When a Ga atom (bonded to 4 O; 3.82 Å from the defect) at an O vacancy (charge +2; the missing O was bonded to 2 In, 1 Ga and 1 Zn; nearest metals Ga at 2.0 Å, In at 2.1 Å, In at 2.5 Å, Zn at 2.6 Å and Zn at 3.2 Å) in amorphous In-Ga-Zn oxide (In:Ga:Zn = 4:2:3) is calculated with r2SCAN meta-GGA (remark: not checked against measurements; a learned potential made the glass; without the cell's charged background, about 0.2 eV higher per unit of positive charge; with the core hole its sign may differ), the initial-state Ga 1s binding-energy shift (relative to its element's mean in the defect-free film) is 0.08 eV and the initial-state Ga 1s binding-energy shift (relative to the same atom without the defect) is 0.02 eV.
When a Ga atom (bonded to 4 O; 3.02 Å from the defect) at interstitial H (charge -1; as H on metal; nearest metals Ga at 1.5 Å, Zn at 2.6 Å, Ga at 3.0 Å, Ga at 3.0 Å and Ga at 3.1 Å) in a-InGaZnO (In:Ga:Zn = 1:3:2) is calculated with r2SCAN meta-GGA (remark: not checked against measurements; a learned potential made the glass; usually not the lowest form at this charge; without the cell's charged background, about 0.2 eV higher per unit of positive charge; with the core hole its sign may differ), the initial-state Ga 1s binding-energy shift (relative to its element's mean in the defect-free film) is -0.41 eV and the initial-state Ga 1s binding-energy shift (relative to the same atom without the defect) is -0.16 eV.
We ran r2SCAN meta-GGA on a Ga atom (bonded to 4 O; 3.15 Å from the defect) at an O vacancy holding one H (charge +1; as H on metal; the missing O was bonded to 1 In and 2 Zn; nearest metals Zn at 1.9 Å, In at 2.1 Å, Zn at 2.4 Å, Zn at 3.0 Å and Zn at 3.0 Å) in a-InGaZnO (In:Ga:Zn = 1:3:6) (remark: not checked against measurements; a learned potential made the glass; without the cell's charged background, about 0.2 eV higher per unit of positive charge; with the core hole its sign may differ) and found that its initial-state Ga 1s binding-energy shift (relative to its element's mean in the defect-free film) is -0.12 eV and its initial-state Ga 1s binding-energy shift (relative to the same atom without the defect) is 0.15 eV.
When a Ga atom (bonded to 6 O; to 5 O without the defect; 3.37 Å from the defect) at interstitial H (charge -1; as H on metal; nearest metals Zn at 1.7 Å, Ga at 1.9 Å, Ga at 2.5 Å, Ga at 2.8 Å and Zn at 3.1 Å) in a-InGaZnO (In:Ga:Zn = 1:2:1) is calculated with r2SCAN meta-GGA (remark: not checked against measurements; a learned potential made the glass; usually not the lowest form at this charge; includes a lasting rearrangement of the glass; without the cell's charged background, about 0.2 eV higher per unit of positive charge; with the core hole its sign may differ), the initial-state Ga 1s binding-energy shift (relative to its element's mean in the defect-free film) is -0.16 eV and the initial-state Ga 1s binding-energy shift (relative to the same atom without the defect) is -0.01 eV.
When a Ga atom (bonded to 5 O; to 4 O without the defect; 3.14 Å from the defect) at an O vacancy (charge +2; the missing O was bonded to 2 In and 2 Zn; nearest metals Zn at 2.0 Å, In at 2.2 Å, In at 2.5 Å, Zn at 2.6 Å and Ga at 3.1 Å) in amorphous InGaZnO4 is calculated with r2SCAN meta-GGA (remark: not checked against measurements; a learned potential made the glass; includes a lasting rearrangement of the glass; without the cell's charged background, about 0.2 eV higher per unit of positive charge; with the core hole its sign may differ), the initial-state Ga 1s binding-energy shift (relative to its element's mean in the defect-free film) is 0.41 eV and the initial-state Ga 1s binding-energy shift (relative to the same atom without the defect) is 0.10 eV.
We ran r2SCAN meta-GGA on a Ga atom (bonded to 4 O; to 5 O without the defect; 3.97 Å from the defect) at interstitial H (charge -1; as H on metal; nearest metals Ga at 1.7 Å, In at 1.9 Å, Zn at 2.7 Å, In at 3.1 Å and Zn at 3.2 Å) in a-InGaZnO (In:Ga:Zn = 1:1:2) (remark: not checked against measurements; a learned potential made the glass; usually not the lowest form at this charge; without the cell's charged background, about 0.2 eV higher per unit of positive charge; with the core hole its sign may differ) and found that its initial-state Ga 1s binding-energy shift (relative to its element's mean in the defect-free film) is 0.35 eV and its initial-state Ga 1s binding-energy shift (relative to the same atom without the defect) is 0.23 eV.
When a Ga atom (bonded to 4 O; 3.10 Å from the defect) at an O vacancy holding two H (charge 0; as two H on metals; the missing O was bonded to 2 Ga and 1 Zn; nearest metals Zn at 1.9 Å, Ga at 1.9 Å, Ga at 2.1 Å, Ga at 3.0 Å and Ga at 3.1 Å) in a-InGaZnO (In:Ga:Zn = 1:1:4) is calculated with r2SCAN meta-GGA (remark: not checked against measurements; a learned potential made the glass; includes a lasting rearrangement of the glass; with the core hole its sign may differ), the initial-state Ga 1s binding-energy shift (relative to its element's mean in the defect-free film) is 0.08 eV and the initial-state Ga 1s binding-energy shift (relative to the same atom without the defect) is 0.27 eV.
We ran r2SCAN meta-GGA on a Ga atom (neighbours O at 1.88, 1.91, 1.92 and 1.99 Å; H at 1.72 Å; nearest metal In at 3.05 Å; 1.72 Å from the defect) at an O vacancy holding two H (charge 0; as two H on metals; the missing O was bonded to 2 In, 1 Ga and 1 Zn; nearest metals Ga at 2.0 Å, In at 2.4 Å, Zn at 2.4 Å, In at 2.5 Å and In at 3.2 Å) in a-InGaZnO (In:Ga:Zn = 4:1:1) (remark: not checked against measurements; a learned potential made the glass; with the core hole its sign may differ) and found that its initial-state Ga 1s binding-energy shift (relative to its element's mean in the defect-free film) is 0.02 eV and its initial-state Ga 1s binding-energy shift (relative to the same atom without the defect) is 0.14 eV.
When a Ga atom (bonded to 5 O; 3.89 Å from the defect) at an O vacancy holding one H (charge +1; as H on metal; the missing O was bonded to 3 Ga; nearest metals Ga at 1.8 Å, Ga at 2.2 Å, Ga at 2.4 Å, Ga at 3.3 Å and Ga at 3.5 Å) in amorphous Ga-Zn oxide (Ga:Zn = 5:1) is calculated with r2SCAN meta-GGA (remark: not checked against measurements; a learned potential made the glass; without the cell's charged background, about 0.2 eV higher per unit of positive charge; with the core hole its sign may differ), the initial-state Ga 1s binding-energy shift (relative to its element's mean in the defect-free film) is 0.01 eV and the initial-state Ga 1s binding-energy shift (relative to the same atom without the defect) is 0.25 eV.
When a Ga atom (neighbours O at 1.84, 1.90 and 1.91 Å; H at 1.53 Å; nearest metal Ga at 2.87 Å; 1.53 Å from the defect) at an O vacancy holding one H (charge -1; as H on metal; the missing O was bonded to 1 In, 2 Ga and 1 Zn; nearest metals Zn at 1.5 Å, Ga at 1.8 Å, Ga at 2.1 Å, Zn at 2.6 Å and In at 3.6 Å) in a-InGaZnO (In:Ga:Zn = 2:3:1) is calculated with r2SCAN meta-GGA (remark: not checked against measurements; a learned potential made the glass; metals trap two of the electrons, and in HSE06 such forms are almost never as stable as charge +1; without the cell's charged background, about 0.2 eV higher per unit of positive charge; with the core hole its sign may differ), the initial-state Ga 1s binding-energy shift (relative to its element's mean in the defect-free film) is 0.17 eV and the initial-state Ga 1s binding-energy shift (relative to the same atom without the defect) is 0.14 eV.
We ran r2SCAN meta-GGA on a Ga atom (bonded to 4 O; to 5 O without the defect; 2.36 Å from the defect) at an O vacancy holding one H (charge +1; as H on metal; the missing O was bonded to 1 In and 3 Ga; nearest metals Ga at 2.0 Å, In at 2.3 Å, Ga at 2.4 Å, Ga at 2.9 Å and In at 3.6 Å) in amorphous InGaO_x (In/Ga = 1/5) (remark: not checked against measurements; a learned potential made the glass; without the cell's charged background, about 0.2 eV higher per unit of positive charge; with the core hole its sign may differ) and found that its initial-state Ga 1s binding-energy shift (relative to its element's mean in the defect-free film) is 0.40 eV and its initial-state Ga 1s binding-energy shift (relative to the same atom without the defect) is 0.26 eV.
When a Ga atom (bonded to 4 O; 3.23 Å from the defect) at interstitial H (charge -1; as H on metal; nearest metals Ga at 1.6 Å, Ga at 2.9 Å, Ga at 3.1 Å, In at 3.2 Å and In at 3.2 Å) in a-InGaZnO (In:Ga:Zn = 1:4:1) is calculated with r2SCAN meta-GGA (remark: not checked against measurements; a learned potential made the glass; usually not the lowest form at this charge; includes a lasting rearrangement of the glass; without the cell's charged background, about 0.2 eV higher per unit of positive charge; with the core hole its sign may differ), the initial-state Ga 1s binding-energy shift (relative to its element's mean in the defect-free film) is -0.08 eV and the initial-state Ga 1s binding-energy shift (relative to the same atom without the defect) is -0.20 eV.